First-principles data

1. pair of bare Ru(0001) and, as its reference, amorphous Al2O3 with 7.2 OH/nm², initial uptake of trimethylaluminium after the inhibitor acetic acid (100 Pa; a full layer wherever it stays), precursor pressure at the surface 10 Pa: transition-state theory on r2SCAN+rVV10 (no better than guessing on published processes) (remark: this method missed its lab check on sticking probabilities; first steps on ideal surfaces, not a film's selectivity; one patch of a glass that a learned potential made; the limits are for a further step that takes 1 s or no time; the slab has a lower form; this approach missed its lab check on selectivity; uptake on Al2O3 is rough; uptake on Ru(0001) may be too low) log10 uptake-rate ratio, Ru(0001) over Al2O3, at 150 °C (lower bound) -14.2, upper estimate of log10 of the uptake rate on Ru(0001) relative to Al2O3 at 150 °C -8.4